1. SrZn(SeO4)2 (No. 148): r2SCAN average Bader volume per Sr atom 17.7 Å^3, average Bader volume per Zn atom 8.7 Å^3, average Bader volume per Se atom 8.0 Å^3, average Bader volume per O atom 13.9 Å^3
2. ScHf3Zr3N8 (R-3m): r2SCAN average Bader volume per Sc atom 8.0 Å^3, average Bader volume per Hf atom 10.9 Å^3, average Bader volume per Zr atom 11.3 Å^3, average Bader volume per N atom 13.7 Å^3
3. Sc4RhPd2Zn (No. 166): r2SCAN average Bader volume per Sc atom 11.0 Å^3, average Bader volume per Rh atom 25.3 Å^3, average Bader volume per Pd atom 25.5 Å^3, average Bader volume per Zn atom 21.5 Å^3
4. La5CS4 (No. 87): r2SCAN average Bader volume per La atom 22.4 Å^3, average Bader volume per C atom 22.9 Å^3, average Bader volume per S atom 28.3 Å^3
5. silver thiophosphate (Ag3PS4) (No. 31): r2SCAN average Bader volume per Ag atom 21.4 Å^3, average Bader volume per P atom 10.8 Å^3, average Bader volume per S atom 24.2 Å^3
6. Mg2Hf4Zr (No. 65): r2SCAN average Bader volume per Mg atom 16.4 Å^3, average Bader volume per Hf atom 26.7 Å^3, average Bader volume per Zr atom 22.0 Å^3
7. K3Tl3SnBr8 (No. 166): r²SCAN+rVV10 average Bader volume per K atom 21.9 Å^3, average Bader volume per Tl atom 33.4 Å^3, average Bader volume per Sn atom 23.9 Å^3, average Bader volume per Br atom 42.3 Å^3
8. Ca2Zn3AlGe4 (No. 115): r2SCAN average Bader volume per Ca atom 14.7 Å^3, average Bader volume per Zn atom 16.6 Å^3, average Bader volume per Al atom 10.6 Å^3, average Bader volume per Ge atom 26.4 Å^3